## monoclinic Si₄Ta₃Ti₃ (C2, No. 5)
r2SCAN results
N(E) within ~0.4 eV of E_F: 0.341 states/eV per atom

## rhombohedral AsGa₄PSb₂ (R3m, No. 160), neutral phosphorus vacancy, supercell size: 32 atoms
r2SCAN results
remark: doubtful: a label or description may not fit the structure that was computed
N(E) within ~0.4 eV of E_F: 0.204 states/eV per atom

## tetragonal MoRuV₂ (P4/mmm, No. 123)
HISS results
N(E) within ~0.4 eV of E_F: 0.340 states/eV per atom

## monoclinic Mg₃Zn₂ (C2/m, No. 12)
PBEsol results
N(E) within ~0.4 eV of E_F: 0.309 states/eV per atom

## monoclinic Ag₄Cu₃Pt (C2/m, No. 12)
BEEF-vdW results
N(E) within ~0.4 eV of E_F: 0.285 states/eV per atom
energy relative to the composition-weighted average of Pt₅Cu₃ and Ag₅Cu₃ in their R3̄m forms: 2.762 meV/atom

## Ti5Ni3 (Im-3m)
HSE06 results
remark: doubtful: the average over energy may be far from the value at the Fermi level itself, and can even change the other way
N(E) within ~0.4 eV of E_F: 1.090 states/eV per atom

## orthorhombic Al₂SbZr₅ (Fmmm, No. 69), lead atom occupying an antimony lattice site, sublattice concentration 1/4
optPBE-vdW results
N(E) within ~0.4 eV of E_F: 1.171 states/eV per atom

## trigonal Pt₃Si₆Ti (P3m1, No. 156)
r²SCAN+rVV10 results
N(E) within ~0.4 eV of E_F: 0.346 states/eV per atom

## 4Hc-Se₂Ta, titanium atom occupying a tantalum lattice site (site 1 of 2), sublattice concentration 1/16
LDA results
remark: doubtful: the cells may differ in a second way, such as a distortion that only some of them made, so their differences needn't come from the stated change
N(E) within ~0.4 eV of E_F: 0.650 states/eV per atom

## Sc4PSe2S (P2/m), neutral P-on-Se antisite (site 1 of 2), 32-atom cell
r2SCAN results
N(E) within ~0.4 eV of E_F: 0.443 states/eV per atom

## tetragonal Ca₃Cu₂ (P4/mbm, No. 127), scandium atom occupying a calcium lattice site (6-fold site), sublattice concentration 1/18
r²SCAN+SOC results
N(E) within ~0.4 eV of E_F: 0.674 states/eV per atom

## Rh (Fm-3m), Zn substituting for Rh, 1 in 27
PBEsol results
N(E) within ~0.4 eV of E_F: 1.386 states/eV per atom

## NbVMoSi (Ama2)
r2SCAN results
N(E) within ~0.4 eV of E_F: 0.700 states/eV per atom
G_Hill: 118.4 GPa
Hill Young's modulus E_H: 300.9 GPa
energy relative to the composition-weighted average of V₂MoSi and Nb₂MoSi in their P42/mmc forms: 15.41 meV/atom
VRH Poisson's ratio: 0.271
longitudinal sound speed in the polycrystalline material: 7.037 km s⁻¹

## Fe3Si (Fm-3m)
HSE06 results
remark: doubtful: the run may have ended in a false, metastable or unconverged electronic or spin state
N(E) within ~0.4 eV of E_F: 0.583 states/eV per atom
spin polarization around the Fermi energy: -61.42 %

## cubic Mo₅Nb₃ (Im3̄m, No. 229), neutral molybdenum vacancy (next to 2 Mo and 6 Nb), supercell size: 32 atoms
r²SCAN+SOC results
N(E) within ~0.4 eV of E_F: 0.646 states/eV per atom

## Ti3N (R-3c)
r2SCAN results
N(E) within ~0.4 eV of E_F: 0.724 states/eV per atom